[rev-vdW-DF2] elementary step HCHO* → HCO* + H* at the Al/Co-terminated (110) surface of CoAl: C-H distance in the transition state (breaking bond) = 1.54 Å, magnitude of the transition state's imaginary frequency (rigid slab) = 645 cm-1, net Bader charge on the adsorbate in the transition state = -1.10 e, zero-point correction to the forward barrier = -0.09 eV
[r²SCAN+rVV10 with HSE06 band edges] As2Se3 in C2/m, P_Se, 4i Wyckoff site, 3 As neighbours, mean distance 2.64 Å (remark: this method missed its lab check): highest stable charge = 1 e, lowest stable charge = -1 e
[optB88-vdW//rev-vdW-DF2] surface step NH* + O* → OH* + N* over Si-terminated Mo5Si3(110) (remark: not checked against measurements): reaction energy (each species adsorbed separately) = 0.94 eV
[r²SCAN + T-matrix and Boltzmann transport] 3C-SiC, Ta_C, charge state +1, off-center Ta, free-carrier scattering neglected, defect concentration 1×10²⁰ cm⁻³ (remark: this method missed its lab check on dopants that give free carriers; the defect's scattering is probably a little low): mean phonon-defect scattering rate (2 THz) = 5.2 ns⁻¹, mean phonon-defect scattering rate (3 THz) = 130 ns⁻¹, mean phonon-defect scattering rate (4 THz) = 660 ns⁻¹, mean phonon-defect scattering rate (6 THz) = 100 ns⁻¹, mean phonon-defect scattering rate (8 THz) = 220 ns⁻¹, mean phonon-defect scattering rate (12 THz) = 160 ns⁻¹
[a mean-field microkinetic model on r²SCAN+rVV10//rev-vdW-DF2 (worse than guessing on published processes)] thermal ALD recipe for Ru on Ru(0001) (pulse order: CpRu(CH3)(CO)2, NH3, H2), doses: 10 Pa for 2 s then 100 Pa for 10 s then 100 Pa for 10 s, with 5 s purges (remark: this model missed its lab check; the model has no sink for the precursor's carbon, so any that stays limits growth; no growth of Ru, with solid C favoured; that may be false, as this functional puts deposition too far uphill; not yet steady): net Ru growth per cycle (100 °C) = 0.0083 atoms/nm²
[r²SCAN ΔSCF on r²SCAN+rVV10 geometries] a-SiO2 (4.1 OH/nm²), Hf atom (in C8H20HfN2; bonded to 2 N, and to 2 O of the surface) of the adsorbed product of the step O-H* + O-Hf(NEt2)3* → (O)2Hf(NEt2)2* + HNEt2 (earlier: Hf(NEt2)4 binds at O-H and loses NEt2 as HNEt2), adsorbed at an areal density of 0.69/nm² (remark: not checked against measurements; one small patch, and a learned potential made the glass; the surface is metastable, as it has a lower form; the product may have lower forms; less sure for a transition metal in a compound): core-level Hf 4f7/2 binding-energy shift (relative to Hf bonded to 4 N in gaseous Hf(NEt2)4) = 0.97 eV, initial-state part of the Hf 4f7/2 shift (relative to Hf bonded to 4 N in gaseous Hf(NEt2)4) = 1.14 eV, final-state (screening) part of the Hf 4f7/2 shift (relative to Hf bonded to 4 N in gaseous Hf(NEt2)4) = -0.17 eV
[ωB97M-V//r²SCAN+rVV10] Si(100)-(2×1), with one OH and one H on each dimer, and every OH on the same side of the row, reaction O-H* + O-HfCl3* → (O)2HfCl2* + HCl (later ligand exchange; following O-H* + HfCl4 → O-HfCl3* + HCl; the grafted Hf is bonded to one O and one OH of the surface), 1.18 nm² cell (remark: not checked against measurements): reaction energy (to the separated products) = 0.84 eV, reaction energy (to the adsorbed products, before desorption) = 0.39 eV, desorption energy of the gaseous product = 0.45 eV
[a collision-limit estimate on r²SCAN-D4//PBE0-D3(BJ)] gas-phase reaction WO2(OiPr)2 → WO2(OiPr) + OiPr (remark: not checked against measurements): log10 of an upper bound on the high-pressure rate constant in s⁻¹ (200 °C) = -28.8, log10 of an upper bound on the high-pressure rate constant in s⁻¹ (300 °C) = -20.2, log10 of an upper bound on the high-pressure rate constant in s⁻¹ (400 °C) = -14.1
[transition-state theory on ωB97M-V//r²SCAN+rVV10] clean AlN(000-1)-(2×2) with Al adatoms, reaction H2(g) → H* + H* (dissociative adsorption; H goes to the Al adatom and H to the N rest atom) at an adatom and the nearest rest atom (bare Al and bare N), 1.00 nm² surface cell (remark: r2SCAN+rVV10 missed its lab check on barriers): log10 of the rate of crossing the barrier in s⁻¹ (from the gas at 1 Torr, per free site, 1100 °C) = 2.4, log10 of the rate of crossing the barrier in s⁻¹ (from the gas at 1 Torr, per free site, 1350 °C) = 2.6, log10 of the rate of crossing the barrier in s⁻¹ (from the gas at 1 Torr, per free site, 1600 °C) = 2.8
[ωB97M-V/C-PCM//B3LYP-D4] HF2⁻-mediated Si–Ge bond breaking with NH4⁺ participation in the SiGe model compound SiH2(GeH3)-GeH3 in water, with 3 extra water molecules treated explicitly, 1 mol L⁻¹ preassembled etchant, via an associative pathway (remark: this method missed its lab check; no saddle was found, so a constrained structure stands in for it; in ωB97M-V/SMD it lies below a neighboring minimum, so is no barrier from that side): Gibbs energy of the second transition state relative to the separated reactants (Si-Ge breaks, 25 °C) = 89.2 kJ/mol
[LAK ΔSCF on r²SCAN geometries] TiN(001)/a-Al2O3/TiN(001) MIM structure with 5.2 added oxygen atoms per nm², Ti atom (bonded to 5 N at 2.05 to 2.16 Å; 2.2 Å from the defect's centre; 4.3 Å into the electrode from the electrode's outer plane) at an N vacancy (4.3 Å into the electrode from the electrode's outer plane) in a stack (remark: atoms' shifts narrowly missed their lab check; one small model of the interface; the stack has a lower, rebuilt form): core-level Ti 2p3/2 binding energy (from the Fermi level, calibrated to one measured line) = 454.64 eV, core-level Ti 2p binding-energy shift (relative to the mean line inside the electrode without the defect) = -0.27 eV
[PBEsol] HfO2 (polar orthorhombic, No. 29) doped with Lu and Ta on 3.12% and 3.12% of the cation sites respectively, zero stress, one Hf30LuTaO64 SQS supercell, coherent switching path through the t-phase (remark: not checked against measurements): switching barrier = 76.3 meV per formula unit, energy of the reversed state relative to the start, with the dopants left in place = -1.0 meV per formula unit, spontaneous polarization (half the charge switched along c) = 54.3 μC/cm²